Simulation summary

* monoclinic ZrO2 [P21/c, No. 14], complex of Ti replacing Zr and Ga replacing Zr (Ti_Zr–Ga_Zr), in the q = -1 charge state: r²SCAN Q_O (Bader, single atom at r = 1.0 Å from the defect centre) -1.28 e, Q_O (Bader, single atom at r = 2.1 Å from the defect centre) -1.24 e, Q_O (Bader, single atom at r = 2.2 Å from the defect centre) -1.29 e, Q_O (Bader, single atom at r = 2.4 Å from the defect centre) -1.29 e, Q_O (Bader, single atom at r = 2.7 Å from the defect centre) -1.34 e, average Bader charge of 2 O atoms 2.9 Å from the defect center -1.34 e
* monoclinic Ga2O3, complex of a H interstitial and Be replacing Ga (H_i–Be_Ga), charge 0, on the Ga site with 4 O at 1.84 to 1.87 Å, atom: O with 1 Be at 1.69 Å and 3 Ga at 2.04 to 2.08 Å, 1.7 Å from the defect: r²SCAN ground-state Bader charge of O -1.43 e, O Bader charge variation ΔQ with respect to the perfect lattice -0.12 e
* hydroxylated α-Al2O3(0001) slab carrying 15.3 bridging OH groups per square nanometer of surface, surface O atom (bonded to H and Al, and to W of the adsorbate; donating 2 H bonds to O; 0.7 Å above the adsorbate-free surface's top heavy atom) beside intact adsorbed WOCl4, adsorbed at a surface density of 0.73 × 10¹⁴ per cm²: r2SCAN on r2SCAN+rVV10 geometries (remark: a bond of the surface opens) Bader charge on O in the ground state -1.29 e, Bader atomic charge q(O) in the core-hole final state, hole charge counted -0.86 e
* monoclinic HfO2, complex of a N interstitial and Ta replacing Hf (N_i–Ta_Hf), charge state 0, at the O site coordinated by 3 Hf at 2.04–2.14 Å: r²SCAN Q_O (Bader, single atom at r = 2.9 Å from the defect centre) -1.33 e, Q_Hf (Bader, single atom at r = 3.0 Å from the defect centre) 2.61 e, Q_O (Bader, single atom at r = 3.2 Å from the defect centre) -1.27 e, Q_O (Bader, single atom at r = 3.3 Å from the defect centre) -1.29 e, average Bader charge of 2 O atoms 3.4 Å from the defect center -1.31 e, Q_Hf (Bader, single atom at r = 3.6 Å from the defect centre) 2.66 e